First-principles data

| formula | case | functional | remark | B 1s chemical shift in the initial-state approximation, referenced to boron bonded to 4 H and one B in the free B2H6 molecule [eV] |
|---|---|---|---|---|
| Si(100)-(2×1), with one H on each dimer atom | B atom (in B2H5; bonded to 4 H and B) of the adsorbed product of the step Si-H* + B2H6 → Si-B2H5* + H2, coverage 0.85 per nm² | r2SCAN ΔSCF on r2SCAN+rVV10 geometries | not checked against measurements; the product may have lower forms | 0.30 |